bare W(110), surface W atom (bonded to 10 W, and to Si and I of the adsorbate; 0.1 Å above the adsorbate-free surface's top heavy atom; one of 2 alike) beside reacted SiI4 (split into Si (on W) and 4 × I (on W)), coverage 0.88 per nm²
functional: PBEsol ΔSCF on r2SCAN+rVV10 geometries
remark: its lab check passed, but had no case like this; other products may be lower
core-level W 4f7/2 binding energy (from the Fermi level, calibrated to one measured line): 31.21 eV
core-level W 4f7/2 binding-energy shift (relative to the substrate's own line): -0.18 eV